| Formula | Space group | Method | Cell volume per atom [Å³/atom] |
|---|---|---|---|
| LaSnBi | Cmcm, no. 63 | r2SCAN+rVV10 | 31.1 |
| ordered Cs0.75K0.25Au | Pmmm, no. 47 | r²SCAN | 37.0 |
| Ca2TaWO6 | R3, no. 146 | r2SCAN+U | 12.5 |
| RbSrCeCl6 | P-31c, no. 163 | r2SCAN+U | 36.7 |
| Sr2RhAs | P2_1/m, no. 11 | r2SCAN+rVV10 | 26.9 |
| MgRh2Sn4 | R-3m, no. 166 | r²SCAN | 21.9 |
| C10H9BrN4OS | P-1 | r2SCAN+rVV10 | 10.9 |
| Y3RuSi3 | C2/m, no. 12 | r²SCAN | 20.3 |
| Rb4AuOI | Cmcm, no. 63 | r2SCAN+rVV10 | 37.4 |
| Ba4Ce3O10 | I4/mmm, no. 139 | r²SCAN | 18.1 |
| CuAg2In2 | C2/c, no. 15 | r²SCAN | 18.7 |
| Rb2RuCl5 | P4/mmm | r2SCAN+rVV10 | 28.9 |
| ordered Cs0.25K0.75H | I4/mmm, no. 139 | r2SCAN+rVV10 | 24.9 |
| YMgNi2Ga2 | P-3m1, no. 164 | r²SCAN | 16.6 |
| Pd3IrTe8 | C2/m | r2SCAN+rVV10 | 24.5 |
| RhPd2Pt3 | P4/mmm, no. 123 | r²SCAN | 14.9 |